Simulation summary

1. Ta3NbPd4 (space group I4/mmm): SevenNet-0 (machine-learned potential) shear modulus (Hill average) 21.54 GPa, Young's modulus (Hill average) 62.37 GPa, highest zone-centre vibration of the computed cell 174.1 cm⁻¹, energy of mixing from NbPd and TaPd in the P4/mmm structure -5.541 meV/atom, Poisson's ratio (Hill average) 0.448
2. rhombohedral Sb₂ScAlO₆ (space group R3m): MACE-MPA-0 (machine-learned potential) shear modulus (Hill average) 37.12 GPa, Young's modulus (Hill average) 98.24 GPa, elastic constant C11 197.9 GPa, elastic constant C12 96.27 GPa, elastic constant C13 30.03 GPa, elastic constant C33 152.1 GPa
3. monoclinic CsHBrI (space group Pm): DFT (LDA) shear modulus (Hill average) 5.82 GPa, Young's modulus (Hill average) 14.91 GPa, Poisson's ratio (Hill average) 0.282, longitudinal speed of sound in a polycrystal 2.243 km/s, transverse speed of sound in a polycrystal 1.236 km/s
4. orthorhombic K₂RbF₃ (space group Immm): DFT-PBEsol shear modulus (Hill average) 8.92 GPa, Young's modulus (Hill average) 23.89 GPa, Poisson's ratio (Hill average) 0.340, longitudinal speed of sound in a polycrystal 3.540 km/s, transverse speed of sound in a polycrystal 1.745 km/s
5. tetragonal Pd₅ZnAs (space group P4/mmm): MACE-MPA-0 (machine-learned potential) shear modulus (Hill average) 53.65 GPa, Young's modulus (Hill average) 142.5 GPa, elastic constant C11 190.0 GPa, elastic constant C12 108.1 GPa, elastic constant C13 113.6 GPa, elastic constant C33 193.3 GPa
6. cubic SnCa₆O₈ (space group Fm3̄m): rigid-ion Morse (force field) shear modulus (Hill average) 60.49 GPa, Young's modulus (Hill average) 152.0 GPa, elastic constant C11 208.8 GPa, elastic constant C12 51.61 GPa, elastic constant C44 50.73 GPa, Poisson's ratio (Hill average) 0.256
7. orthorhombic VIn₂AsO₈ (space group Amm2): DFT-PBEsol shear modulus (Hill average) 40.66 GPa, Young's modulus (Hill average) 103.9 GPa, highest zone-centre vibration of the computed cell 922.4 cm⁻¹, energy of mixing from InVO4 and InAsO4 in the Cmcm structure 1.954 meV/atom, Poisson's ratio (Hill average) 0.277, longitudinal speed of sound in a polycrystal 5.146 km/s
8. cubic Mo₇Ta (space group Im3̄m): EAM (force field) shear modulus (Hill average) 116.3 GPa, Young's modulus (Hill average) 303.2 GPa, elastic constant C11 424.5 GPa, elastic constant C12 174.0 GPa, elastic constant C44 110.6 GPa, Poisson's ratio (Hill average) 0.304
9. BaSrLa2Ag8 (space group Immm): PET-MAD-S 1.6 (machine-learned potential) shear modulus (Hill average) 17.52 GPa, Young's modulus (Hill average) 47.04 GPa, Poisson's ratio (Hill average) 0.342, longitudinal speed of sound in a polycrystal 3.203 km/s, transverse speed of sound in a polycrystal 1.569 km/s, elastic Debye temperature 175.8 K
10. tetragonal YAgFr₂Br₂Cl₄ (space group I4/mmm): PET-MAD-S 1.6 (machine-learned potential) shear modulus (Hill average) 11.48 GPa, Young's modulus (Hill average) 29.86 GPa, elastic constant C11 41.18 GPa, elastic constant C12 17.19 GPa, elastic constant C13 13.57 GPa, elastic constant C33 53.71 GPa
11. orthorhombic W₃MnB₈ (space group Fmmm): MACE-MPA-0 (machine-learned potential) (remark: not the ground state) shear modulus (Hill average) 150.6 GPa, Young's modulus (Hill average) 367.7 GPa, highest zone-centre vibration of the computed cell 905.9 cm⁻¹, Poisson's ratio (Hill average) 0.221, longitudinal speed of sound in a polycrystal 6.107 km/s, transverse speed of sound in a polycrystal 3.656 km/s
12. KAlSe2 (space group C2): PET-MAD-S 1.6 (machine-learned potential) shear modulus (Hill average) 5.68 GPa, Young's modulus (Hill average) 15.17 GPa, highest zone-centre vibration of the computed cell 453.8 cm⁻¹, Poisson's ratio (Hill average) 0.336, longitudinal speed of sound in a polycrystal 2.916 km/s, transverse speed of sound in a polycrystal 1.449 km/s
13. Ba5SrS2Se4 (space group C2/m): PET-OMAD-S (machine-learned potential) shear modulus (Hill average) 22.55 GPa, Young's modulus (Hill average) 57.16 GPa, highest zone-centre vibration of the computed cell 191.8 cm⁻¹, energy of mixing from Ba3SSe2 and Sr3SSe2 in the Immm structure 8.828 meV/atom, Poisson's ratio (Hill average) 0.267, longitudinal speed of sound in a polycrystal 3.847 km/s
14. SrSe (space group P63/mmc): DFT-PBEsol shear modulus (Hill average) 26.67 GPa, Young's modulus (Hill average) 66.68 GPa, elastic constant C11 73.80 GPa, elastic constant C12 31.58 GPa, elastic constant C13 22.40 GPa
15. LaAuSi (space group P63/mmc): MACE-MPA-0 (machine-learned potential) shear modulus (Hill average) 37.76 GPa, Young's modulus (Hill average) 95.31 GPa, elastic constant C11 140.0 GPa, elastic constant C12 46.90 GPa, elastic constant C13 42.60 GPa, elastic constant C33 79.98 GPa
16. Ag2MgGeSe2Te2 (space group C2): DFT-PBEsol shear modulus (Hill average) 13.29 GPa, Young's modulus (Hill average) 36.42 GPa, Poisson's ratio (Hill average) 0.370, longitudinal speed of sound in a polycrystal 3.467 km/s, transverse speed of sound in a polycrystal 1.573 km/s
17. tetragonal Ni₂PdRuGe₂ (space group P4mm): MACE-MPA-0 (machine-learned potential) shear modulus (Hill average) 45.97 GPa, Young's modulus (Hill average) 126.4 GPa, elastic constant C11 200.1 GPa, elastic constant C12 175.1 GPa, elastic constant C13 123.8 GPa, elastic constant C33 269.6 GPa
18. tetragonal Na₂KSbO₄ (space group I4̄2m): SevenNet-0+D3(BJ) (machine-learned potential) shear modulus (Hill average) 15.91 GPa, Young's modulus (Hill average) 41.63 GPa, elastic constant C11 88.57 GPa, elastic constant C12 23.83 GPa, elastic constant C13 27.47 GPa, elastic constant C33 32.25 GPa
19. orthorhombic Mo₄TaTi (space group Cmmm): PET-MAD-S 1.6 (machine-learned potential) shear modulus (Hill average) 89.11 GPa, Young's modulus (Hill average) 229.2 GPa, Poisson's ratio (Hill average) 0.286, longitudinal speed of sound in a polycrystal 5.328 km/s, transverse speed of sound in a polycrystal 2.917 km/s, elastic Debye temperature 382.8 K
20. SnO2 (space group Fddd): DFT-PBEsol shear modulus (Hill average) 50.01 GPa, Young's modulus (Hill average) 135.2 GPa, elastic constant C11 292.0 GPa, elastic constant C12 71.74 GPa, elastic constant C13 113.3 GPa, elastic constant C33 199.3 GPa [experiment: SnO2 (P42/mnm): Young's modulus 263 GPa (298 K); SnO2 (cassiterite (rutile structure), P42/mnm): shear modulus 101.8 GPa (298 K, isotropic average)]
21. α-MgSO₄, under 5 GPa: PET-OMAD-S (machine-learned potential) shear modulus (Hill average) 62.56 GPa, Young's modulus (Hill average) 154.2 GPa, Poisson's ratio (Hill average) 0.233, longitudinal speed of sound in a polycrystal 7.489 km/s, transverse speed of sound in a polycrystal 4.421 km/s, elastic Debye temperature 668.0 K
22. Ga4BiSb3 (space group P-43m): PET-OMAD-S (machine-learned potential) shear modulus (Hill average) 23.57 GPa, Young's modulus (Hill average) 60.37 GPa, highest zone-centre vibration of the computed cell 207.4 cm⁻¹, energy of mixing from GaSb and GaBi in the F-43m structure 4.911 meV/atom, Poisson's ratio (Hill average) 0.281, longitudinal speed of sound in a polycrystal 3.574 km/s
23. monoclinic Al₂InScN₄ (space group Cm): PET-OMat-S (machine-learned potential) shear modulus (Hill average) 88.33 GPa, Young's modulus (Hill average) 222.0 GPa, Poisson's ratio (Hill average) 0.257, longitudinal speed of sound in a polycrystal 7.108 km/s, transverse speed of sound in a polycrystal 4.066 km/s, elastic Debye temperature 614.6 K
24. hexagonal GaAuNb₄C₂ (space group P6̄m2): PET-MAD-S 1.6 (machine-learned potential) shear modulus (Hill average) 76.33 GPa, Young's modulus (Hill average) 200.5 GPa, elastic constant C11 263.2 GPa, elastic constant C12 104.5 GPa, elastic constant C13 150.4 GPa, elastic constant C33 291.1 GPa